At the HSE06 level, TiO2 [P3221] shows a calculated lowest direct bandgap of 4.992 eV. Experiment gives TiO2 (anatase, I41/amd) a smallest direct gap of 3.5 eV.
According to LAK, trigonal InAl2P2As [P3m1] ([1-100], [11-20] shear strain component = +2.25%) has a calculated lowest direct bandgap of 1.768 eV.